Calculated properties

Compound; Case; Theory; Remark; Energy of the pair of substitutional Si and a vacancy on Ir sites above the most stable state of Si there [eV]
Si diffusion along the coincidence interface of Ir(111) with Ti-terminated TiN(111); matched at 16:13 surface cells, rotated by 13.9°, TiN strained by 0.8% and 0.8%; GGA-PBEsol; "the same calculation in r2SCAN missed its lab check; an idealized interface; metastable, as the host can rebuild around the defect"; 1.31